DFT results

r²SCAN gives CoSrN [P4$_{2}$/mmc] a logarithmic derivative of the magnetic moment with respect to volume of 0.68 and a bulk modulus of elasticity of 96.6 GPa.
r²SCAN+rVV10 shifted to the HSE06 gap predicts that Tl2PrYSe4 [P2/m] has a static refractive index n(0) of 2.72, a high-frequency dielectric constant of 7.41, a refractive index at 589 nm of 2.99, a long-wavelength refractive-index anisotropy of 0.066, a Δn at 589 nm of 0.086 and an optical absorption edge at 1 μm⁻¹ (direct transitions only) of 2.69 eV.